First-principles data

Q: What does DFT (r2SCAN) give for trigonal Cs3ScNb2O8 (P-3m1)?
A: The volume is 19.4 Å³/atom.

Q: What does r2SCAN+rVV10 give for cubic CaF2(110) deposited on orthorhombic LaFeO3(100)?
A: The work of separation is 1.15 J/m², the shortest distance across is 2.23 Å and the interface dipole is -0.878 eV.

Q: What does HSE06 with spin–orbit coupling give for the interface of Si0.5625Ge0.40625Sn0.03125 with SiGe (Ge content 3.125%), (001) orientation, at the in-plane lattice constant of Si?
A: The electron barrier from the first layer into the second is -0.123 eV, the hole barrier from the first layer into the second is 0.501 eV, the theoretical first layer's gap is 0.719 eV and the theoretical second layer's gap is 1.10 eV.

Q: What does r2SCAN+rVV10 give for trigonal MgCl2(0001) deposited on rhombohedral SbI3(0001)?
A: The work of separation is 0.159 J/m², the shortest distance across is 3.72 Å and the interface dipole is -0.0191 eV.

Task: estimate the r2SCAN+rVV10 with HSE06 band edges result for F-43m GaSb(110) on Pnma SnSe(100).
Answer: valence offset (film less substrate) 1.06 eV and conduction offset (film less substrate) 0.696 eV

Q: What does r2SCAN+rVV10 give for P63/mmc Cd(10-10) on F-43m BeTe(110)?
A: The shortest distance across is 2.68 Å and the interface dipole is -0.207 eV.

Task: estimate the r2SCAN+rVV10 result for I41/amd MoB(001) on Fm-3m KCl(100), fit 2 (remark: this method failed a lab check: work of separation).
Answer: work of separation 0.361 J/m²

Task: estimate the r2SCAN+rVV10 result for orthorhombic AuSn4(001) deposited on cubic CeO2(111).
Answer: shortest distance across 2.09 Å and interface dipole -0.0973 eV

Task: estimate the r2SCAN+rVV10 result for hexagonal LaCu2(10-11) deposited on cubic Cu(110), fit 3.
Answer: work of separation 2.60 J/m², shortest distance across 2.36 Å and contact potential -1.47 eV

Task: estimate the r2SCAN+rVV10 result for cubic Pt(111) deposited on monoclinic InTaO4(110).
Answer: shortest distance across 2.05 Å and interface dipole 0.549 eV

Q: What does DFT (r2SCAN) give for tetragonal Ti2Be (I4/mcm)?
A: The bulk modulus is 120 GPa.

Task: estimate the r2SCAN+rVV10 with HSE06 band edges result for cubic SrF2(111) on a cubic PbS(100) substrate, fit 2.
Answer: valence offset (film less substrate) -5.16 eV and conduction offset (film less substrate) 3.47 eV